Simulation summary

hexagonal La2O3 (space group P-3m1), zirconium on the lanthanum site, charge +1, atom: O with 1 Zr at 2.06 Å, 3 La at 2.41 to 2.44 Å and 1 O at 2.63 Å, 2.1 Å from the defect by r2SCAN meta-GGA => O Bader charge q (ground state) -1.34 e, change in O Bader charge relative to the perfect crystal 0.02 e
NiAl(110) (clean surface), O atom (in C5O5W; bonded to C, and to Al of the surface) of reacted W(CO)6 (split into C5O5W (on Al and Ni) and CO (on Ni)), surface concentration Γ = 1.08 nm⁻² by r2SCAN on r2SCAN+rVV10 geometries (remark: other products may be lower) => ground-state q_Bader(O) -1.31 e, QTAIM charge of O in the presence of the core hole, including the hole's charge -0.84 e, extra electrons in the adsorbate's Bader volumes with the core hole relative to the ground state (overestimate of charge transfer) 0.84
α-Al2O3 (space group R-3c), indium on the aluminum site, charge 0, atom: O with 3 Al at 1.82 to 1.97 Å and 1 In at 2.02 Å, 2.0 Å from the defect by r2SCAN meta-GGA => O Bader charge q (ground state) -1.56 e, change in O Bader charge relative to the perfect crystal 0.11 e
β-Ga2O3, sulfur on the oxygen site, q = +2, 3-fold coordinated O site, host O–Ga bond lengths 1.84–1.94 Å by r2SCAN meta-GGA => Bader charge on a single O atom at 4.3 Å from the defect centre -1.29 e, Bader charge on a single Ga atom at 4.3 Å from the defect centre 1.96 e
a-SiO2 (4.1 OH/nm²), surface O atom (bonded to Si, and to Si of the adsorbate; 0.4 Å below the adsorbate-free surface's top heavy atom) beside the adsorbed product of the step O-H* + SiMe3(NC4H8) → O-SiMe2(NC4H8)* + CH4, surface concentration Γ = 0.69 nm⁻² by r2SCAN on r2SCAN+rVV10 geometries (remark: one small patch, and a learned potential made the glass; the surface is metastable, as it has a lower form; the product may have lower forms) => ground-state q_Bader(O) -1.63 e, QTAIM charge of O in the presence of the core hole, including the hole's charge -0.91 e
ordered Hf0.5Zr0.5O2 (space group Pc), nitrogen on the oxygen site, polar orthorhombic phase, Hf and Zr in alternate (001) planes, charge +1, on the O site with 2 Hf at 2.04 to 2.13 Å and 1 Zr at 2.17 Å, atom: O with 1 N at 1.54 Å, 1 Hf at 2.03 Å and 1 Zr at 2.15 Å, 1.5 Å from the defect by r2SCAN meta-GGA => O Bader charge q (ground state) -0.93 e, change in O Bader charge relative to the perfect crystal 0.39 e
c-In2O3, gallium on the indium site, charge state 0, at the In site with 6 O neighbors at 2.18 Å by r2SCAN meta-GGA => average Bader charge of 5 O atoms 2.0 Å from the defect center -1.29 e, Bader charge on a single O atom at 2.1 Å from the defect centre -1.29 e, average Bader charge of 6 In atoms 3.3 Å from the defect center 1.93 e, average Bader charge of 3 In atoms 3.8 Å from the defect center 1.93 e, average Bader charge of 5 O atoms 4.1 Å from the defect center -1.29 e, Bader charge on a single In atom at 5.1 Å from the defect centre 1.94 e
monoclinic HfO2, hafnium-site vacancy, charge -4, atom: O with 2 Hf at 1.93 to 1.99 Å, 2.1 Å from the defect by r2SCAN meta-GGA => O Bader charge q (ground state) -1.20 e, change in O Bader charge relative to the perfect crystal 0.09 e